Calculated properties

Ba₂HfZrO₆ (space group P4/mmm), N incorporated on the O sublattice (N_O) (next to 2 Zr), 1/18 substitution by LDA => total spin magnetic moment of the cell 1 μ_B, largest local magnetic moment (spin contribution) 0.732 μ_B
L12 PdCu3 (space group Pm-3m), (111) surface, 8.4 Å film by PBE (remark: doubtful: it includes the strain energy of another functional's geometry) => surface energy σ 1.25 J m⁻²
wurtzite indium monoarsenide (101̄0) (space group P6₃mc), film thickness 14.9 Å by PBEsol => EA 4.44 eV; vs expt.: InAs (cubic, F-43m): electron affinity = 4.9 eV
SnGe₂Se₂Te (space group P3m1) by MACE-MPA-0 (machine-learned potential) => single-crystal elastic constant C44 13.75 GPa, isotropic Poisson ratio (VRH) 0.299, aggregate compressional wave velocity VP 2.865 km/s, transverse sound velocity vt of the polycrystalline aggregate 1.534 km/s, Debye characteristic temperature from elastic data 170.2 K